Computed values

formula, space group, case, measured, theory, remark, result
Ru2CoNi3, P3m1, "(11-20) surface, 3.9 Å film", -, r2SCAN meta-GGA, -, net magnetization 0.87 μB/atom
NiTa8, No. 139, "(100) surface, 9.5 Å thick", -, r2SCAN meta-GGA, -, surface formation energy 2.98 J m-2
Sc3SeS2, Immm, "(100) surface, 3.7 Å film", -, HSE06 hybrid DFT, doubtful: it includes the strain energy of another functional's geometry, surface formation energy 0.91 J m-2
Na4Li4HfSnO8, P-1, -, -, HSE06 hybrid DFT, doubtful: it includes the strain energy of another functional's geometry, Na2Li2HfO4–Na2Li2SnO4 mixing energy (C2/m endmembers as reference) 7.278 meV/atom
CeCoGe, P4/nmm, "(100) surface, 4.1 Å film", -, r2SCAN meta-GGA, -, density of states within about 0.2 eV of the Fermi energy 1.297 states/eV per atom; spin polarization near the Fermi level 60.42 %; maximum local spin moment 0.627 μ_B
ordered Mg0.5Zn0.5O, No. 51, "boron on the zinc site (site 1 of 2), 1 in every 8 substituted", -, r2SCAN meta-GGA, -, a-axis length 8.104 Å; lattice parameter b 3.070 Å; unit-cell parameter c 6.272 Å; average bond length at the dopant site (6 nearest neighbors) 1.885 Å; atomic volume change ΔΩ/Ω0 2.596 %
GaMgPd, No. 107, "(100) surface, 6.5 Å thick", -, WC, -, calculated bandgap energy 0.00 eV
Al4CS4, Cmc21, -, -, AM05, doubtful: it includes the strain energy of another functional's geometry, formation energy per atom -0.74 eV per atom
As4Ca2NiPd3, No. 115, "neutral nickel-on-arsenic antisite defect (site 2 of 3), calculated in a cell of 30 atoms", -, optB86b-vdW, -, density of states within about 0.4 eV of the Fermi energy 0.557 states/eV per atom
ordered Cd0.6Zn0.4Te, No. 8, "(010) surface, 6.7 Å thick", -, HSE06 hybrid DFT, -, ionisation energy 5.74 eV
Au4Ge2HgS8Zn, No. 6, -, -, r2SCAN meta-GGA, doubtful, harmonic average of the effective mass of holes over crystal directions 0.699 m_e
AuBaGa2, -, "thin (001)-oriented layer, with a thickness of about 14 Å, orientation given in the ordered crystal's own axes", -, HSE06 hybrid DFT, -, work function 3.28 eV
Al2Co3Mn, No. 123, "germanium on the aluminum site, 1 in every 8 substituted", -, r2SCAN meta-GGA, -, a-axis length 2.859 Å; unit-cell parameter c 8.480 Å; average bond length at the dopant site (8 nearest neighbors) 2.441 Å; atomic volume change ΔΩ/Ω0 0.465 %
Y2TeS, R3m, "I substituting for Te, 1 in 13", -, OFR2, doubtful: it includes the strain energy of another functional's geometry, substitution energy 1.09 eV
Hf2Se3TaTe3, No. 156, "neutral selenium-on-tellurium antisite defect (site 3 of 3), calculated in a cell of 36 atoms", -, rVV10, -, density of states within about 0.4 eV of the Fermi energy 0.376 states/eV per atom
Ta2MoSi2, P4/mbm, -, -, DFT (PBEsol), without LO-TO splitting, highest Γ-point phonon frequency 475 cm-1
HfZrAsP, P63mc, -, -, optB88-vdW, -, density of states within about 0.4 eV of the Fermi energy 0.279 states/eV per atom
Ru9Sb8Zn7, No. 225, "tin on the antimony site (4-fold site), 1 in every 8 substituted", -, r2SCAN meta-GGA, -, a-axis length 11.91 Å; average bond length at the dopant site (4 nearest neighbors) 2.655 Å; atomic volume change ΔΩ/Ω0 0.261 %
plutonium (Pu), No. 70, "(100) surface, 9.6 Å thick", -, HSE06 hybrid DFT, -, work function 3.05 eV
Sn2PtS6, R-3, -, -, evGW0@r2SCAN, -, calculated smallest valence-to-conduction band gap at the same k-point 3.022 eV
IrMo, No. 123, "(110) surface, 9.7 Å thick", -, r2SCAN meta-GGA, -, work function 4.64 eV
Au2BaSe4V, No. 23, "(010) surface, 7.8 Å thick", -, r2SCAN meta-GGA, -, ionisation energy 5.38 eV
F6GeLiRb, No. 149, -, -, HSE06 hybrid DFT, -, formation energy per atom -2.87 eV per atom
dihafnium sulfide (Hf2S), No. 194, -, "a = 3.37, c = 11.79 Å (anti-2Ha-NbS2 type)", r2SCAN meta-GGA, -, a-axis length 3.375 Å; unit-cell parameter c 11.71 Å